Q: What does r2SCAN give for ordered CuCd0.5Zn0.5O2 in I-42m, #121?
A: The elastic stiffness constant C44 is 22.86 GPa, the Poisson's ratio from the Hill-averaged bulk and shear moduli is 0.357, the longitudinal wave velocity of the polycrystalline aggregate is 5.506 km s⁻¹, the vt (polycrystal) is 2.598 km s⁻¹ and the Debye temperature ΘD from the average sound velocity is 391.2 K.

Q: What does PBEsol give for C3 Hf1 Mo1 Ti1 in Imm2, #44?
A: The atomic volume is 10.7 Å3/atom.

Q: What does Hartree-Fock give for SrTa2O6 in C2/m (+3.6% shear strain between [100] and [010])?
A: The E_strained − E_unstrained is 3.441 meV/atom and the τ is 2.034 GPa.

Task: estimate the PBEsol result for Ca1 F6 Ge1 in R-3, #148.
Answer: elastic stiffness constant C33 41.59 GPa, elastic stiffness constant C44 27.01 GPa, Poisson's ratio from the Hill-averaged bulk and shear moduli -0.019, longitudinal wave velocity of the polycrystalline aggregate 3.228 km s⁻¹, vt (polycrystal) 2.303 km s⁻¹ and Debye temperature ΘD from the average sound velocity 299.7 K

Q: What does r2SCAN give for Ga2 La1 in Fd-3m, #227?
A: The λe-ph is 0.994 and the electron MFP at 300 K is 2.943 nm.

Q: What does MN12-SX give for ruthenium tetroxide in I-42m, #121 (at 3 GPa)?
A: The calculated Eg is 3.70 eV.

Task: estimate the r2SCAN result for Pd2Cu2InSn in I4mm (-0.8% biaxial strain in the (110) plane).
Answer: unit cell dimension a 3.795 angstrom, lattice parameter c 13.72 angstrom, density 9.638 g/cm3, mean nearest-neighbour distance 2.638 angstrom, smallest first-neighbour distance of palladium 2.598 angstrom and maximum first-shell Pd–neighbour separation r_max 2.817 angstrom

Q: What does r2SCAN give for ordered In0.5Ga0.5P0.5Sb0.5 in P3m1, #156?
A: The atomic volume is 27.4 Å3/atom.

Q: What does PBEsol+D3(BJ) give for ordered InSb0.25P0.75 in P-43m, #215 (remark: doubtful: it includes the strain energy of another functional's geometry)?
A: The enthalpy of mixing ΔH_mix from the F-43m end members InP and InSb is 41.15 meV/atom.

Q: What does MACE-MPA-0 (machine-learned potential) give for AgBPbO4 in I-4?
A: The B0 is 70 GPa.

Q: What does HSE06 give for Al1 Ca1 Ga2 Zn1 in I-4m2, #119 (+3% biaxial strain in the (001) plane, other dimensions held)?
A: The density of electronic states g(E) within roughly 0.2 eV on either side of the Fermi level is 0.195 states/eV per atom, the E_strained − E_unstrained is 15.78 meV/atom and the average in-plane stress (tensile positive) is 3.930 GPa.

Task: estimate the r2SCAN result for Ir1 Sn1 Te1 in P21/c, #14 (-4.5% biaxial strain in the (001) plane) (remark: without LO-TO splitting).
Answer: maximum zone-center phonon frequency (no LO-TO splitting) 247 cm-1

Q: What does r2SCAN+D3(BJ) give for Pt2 S8 Se2 Sn3 in P3m1, #156?
A: The average electron effective mass is 0.48 m0.

Task: estimate the MACE-MPA-0 (machine-learned potential) result for ordered Sc2TiMg0.5Zn0.5N in I4/mmm, #139.
Answer: lowest q = 0 optical phonon frequency ν_opt (minus sign if imaginary) -31.83 cm-1

Q: What does HSE06 give for C54 TiSi2 in Fddd (+2.4% uniaxial strain along [001])?
A: The density of electronic states g(E) within roughly 0.2 eV on either side of the Fermi level is 0.305 states/eV per atom.

Q: What does r2SCAN give for KCaI2Br in P1?
A: The unit cell dimension a is 7.885 angstrom, the lattice constant b is 8.004 angstrom, the lattice parameter c is 8.855 angstrom, the density is 3.241 g/cm3, the mean nearest-neighbour distance is 3.071 angstrom and the smallest first-neighbour distance of calcium is 2.913 angstrom.